DFT results

La6Rh5 [Pnnm] | DFT-r2SCAN | magnetic moment per atom 0.0 μ_B/atom